[r2SCAN+rVV10] clean Ge(001)-2x1 with its in-plane lattice constant changed by −3.0%, neutral Pb atom on Ge's site, 1.20 nm² cell: mean Pb–host bond length with Pb in the top atomic layer = 2.80 Å, mean Pb–host bond length at a layer-3 site between the dimer rows = 2.65 Å, d̄(Pb–host), fourth layer, inter-row site = 2.63 Å, average bond length between a Pb atom in the sixth atomic layer and its host neighbors = 2.62 Å, mean Pb–host bond length in the ninth atomic layer = 2.60 Å
[LDA on r2SCAN+rVV10 geometries] freestanding ZrO2 membrane with (-111) faces and 6 cation layers, derived from the monoclinic P21/c polymorph, 2×1 cell, bare, doped with 2 Y for Zr and 1 O vacancy per 89 Å² cell, dopants in the outermost cation layer (remark: the same calculation in r2SCAN+rVV10 missed its lab check): energy change on moving Y from the middle of the film to this layer (negative if favorable) = -1.104 eV per Y